First-principles data

compound & case & functional & remark & result \\
\hline
the reaction HCOOH* → COOH* + H* on Ir(111) precovered with 2.9 PF3 per nm² & 1.03 nm² cell & rev-vdW-DF2 & this method missed its lab check on clean surfaces' barriers & activation barrier from the adsorbed reactant 0.61 eV; reverse activation barrier from the separately adsorbed products 1.33 eV; energy of the transition state less that on the clean surface, both relative to the gas -0.05 eV \\
the reaction Rh(EtCp)(chd)* → Rh(EtCp)* + chd* on Rh(111) precovered with 1.3 (EtCp) per nm² & 1.57 nm² cell, chd: 1,3-cyclohexadiene & r2SCAN+rVV10//rev-vdW-DF2 & the same calculation in rev-vdW-DF2 missed its lab check on clean surfaces' barriers; a lower path may have been missed; only an estimate, as no saddle converged; the slab's lower magnetic state isn't used & activation barrier from the adsorbed reactant 2.85 eV; energy of the transition state relative to the gas-phase reactant 1.30 eV \\
the reaction CH3OH* → CH2OH* + H* on Ru(10-15) precovered with 8.9 CO per nm² & 1.35 nm² cell & optB88-vdW//rev-vdW-DF2 & the same calculation in rev-vdW-DF2 missed its lab check on clean surfaces' barriers; the barrier may be too high, as the path starts above the reactants' lowest state; the layer rearranges into a higher form than its reference, and a lower one may exist; the search may have missed a lower arrangement of the layer & activation barrier from the adsorbed reactant 0.92 eV; reverse activation barrier from the separately adsorbed products 0.47 eV; energy of the transition state less that on the clean surface, both relative to the gas 0.49 eV \\
decomposition of surface-bound SiH4 to surface-bound SiH3 and H on Mo(321) with 10.8 coadsorbed F atoms per nm² & 1.11 nm² cell & optB88-vdW//rev-vdW-DF2 & the same calculation in rev-vdW-DF2 missed its lab check on clean surfaces' barriers; the layer rearranges into a higher form than its reference, and a lower one may exist; an adsorbed state may be short-lived; it may split as it lands; the saddle has no imaginary mode on a rigid slab & activation barrier from the adsorbed reactant 0.14 eV \\